Simulation summary

DFT (PBE) gives Y5LuTa2O14 (yttrium lutetium tantalum oxide) (No. 12) (remark: doubtful: it includes the strain energy of another functional's geometry) an enthalpy of formation of -3.41 eV/atom.
MACE-MPA-0 (machine-learned potential) predicts that skutterudite LaOs4Sb12 has an enthalpy of formation of -0.20 eV/atom.
DFT (PBEsol) gives YNbO4 (P2/c) an enthalpy of formation of -3.30 eV/atom.
DFT (PBE) gives MoZr2N3 (P-3m1) an enthalpy of formation of -1.20 eV/atom.